{"formula": "reaction Ir(MeCp)(chd)* → Ir(cyclo[CH2CHCHCHCHCH])(MeCp)* + H* on Ir(111)", "case": "chd: 1,3-cyclohexadiene", "xc": "RPBE//rev-vdW-DF2", "apparent activation barrier, referenced to the gas-phase reactant [eV]": 0.57}